Computed values

## Os2Si3 [Pbcn], +3% biaxial strain in the (001) plane
PBEsol results
me*: 0.45 m_0

## Hf2ZrO6 [P-3m1]
PBE results
me*: 1.06 m_0

## 2H-Si₀.₅Ge₀.₅, (0001) biaxial strain, ε = +1%
PBEsol results
remark: doubtful: the gap is so narrow that the bands may be inverted
me*: 0.12 m_0

## PbGe₂SiO₈ [P2, No. 3]
PBEsol results
me*: 0.16 m_0

## ordered MoS₀.₅Se₁.₅ [P6̄m2, No. 187], (0001) biaxial strain, ε = -0.5%
PBE+D3(BJ) results
me*: 0.64 m_0

## Zn₃S₂Se [I4̄m2, No. 119], (001) biaxial strain, ε = -1%
LDA results
me*: 0.14 m_0

## ordered K₀.₅Na₀.₅H₂N [Pm, No. 6], at 1.5 gigapascals
r2SCAN results
me*: 0.44 m_0

## ordered Sn₀.₂₅Ge₀.₅Si₀.₂₅O₂ [P2, No. 3]
LDA results
me*: 0.23 m_0

## ordered Ta₀.₅Nb₀.₅VO₅ [Pm, No. 6]
r2SCAN results
remark: doubtful
me*: 2.57 m_0

## ordered Cs₀.₅Rb₀.₅PbBr₃ [P4/mmm, No. 123]
PBEsol results
me*: 0.19 m_0

## ordered Cd₀.₅Zn₀.₅S [P3m1, No. 156], (112̄0) biaxial strain, ε = +3%
PBEsol+D3 results
me*: 0.13 m_0

## GeSi₂O₆ [C2, No. 5], under uniaxial strain of -0.8% in the [001] direction
PW91 results
me*: 0.57 m_0

## La2GeSiO7 [Cm]
PBEsol results
me*: 0.53 m_0

## MgCrO4 [Cmcm], -1% uniaxial strain along [001]
optB88-vdW results
me*: 2.70 m_0

## YInN₂ [R3̄m, No. 166]
PBE results
me*: 0.17 m_0

## ordered Ca₀.₅Ba₀.₅HfO₃ [Amm2, No. 38]
PBEsol results
me*: 0.60 m_0